{"formula": "wurtzite GaN", "sg": "P63mc", "case": "Ni on Ga's site, charge -1, 2 unpaired electrons, no free-carrier scattering, averaged over directions", "xc": "PBEsol (partly with r2SCAN force constants) + T-matrix and Boltzmann transport", "remark": "the same calculation in r2SCAN missed its lab check on dopants that give free carriers; the defect's scattering is probably a little low; leaves out scattering by the defect's spin or reorientation; from a small supercell, whose images affect the defect strongly; sensitive to a small gap between the defect's levels", "critical defect concentration for a 10% drop in κL at 300 K [cm^-3]": 6.8e+18, "critical defect concentration for a 50% drop in κL at 300 K [cm^-3]": 9.1e+19}